manganese hafnium nitride MnHfN2 (P3m1, #156) | r2SCAN | magnetic moment per atom: 0.00 Bohr magnetons per atom
Fe11O16 (Imma) | r2SCAN+U | magnetic moment per atom: 0.00 Bohr magnetons per atom
lutetium manganese molybdenum oxide LuMnMoO4 (Imma, #74) | r2SCAN+U | magnetic moment per atom: 0.00 Bohr magnetons per atom
Sc4MgPbK6S12 (P-1, #2) | HSE06 | magnetic moment per atom: 0.00 Bohr magnetons per atom
Mn2FeIr (P3121) | r2SCAN | magnetic moment per atom: 0.00 Bohr magnetons per atom
Ac2SiO5 (P21/c, #14) | r2SCAN | magnetic moment per atom: 0.00 Bohr magnetons per atom
calcium manganese titanium nitride CaMnTiN3 (Cm, #8) | r2SCAN (remark: the magnetic order is undecided) | magnetic moment per atom: 0.00 Bohr magnetons per atom
MgBO2F (I-42m, #121) | r2SCAN | magnetic moment per atom: 0.00 Bohr magnetons per atom
bismuth titanium osmium oxide BiTiOsO6 (P21, #4) | HSE06 | magnetic moment per atom: 0.00 Bohr magnetons per atom
cobalt hafnium oxide CoHf2O5 (Cmcm, #63) | r2SCAN+U | magnetic moment per atom: 0.00 Bohr magnetons per atom
Ca4SiO2 (Amm2) | r2SCAN (remark: the magnetic order is undecided) | magnetic moment per atom: 0.02 Bohr magnetons per atom
Rh2SiSe5 (C2/m, #12) | r2SCAN+rVV10 | magnetic moment per atom: 0.00 Bohr magnetons per atom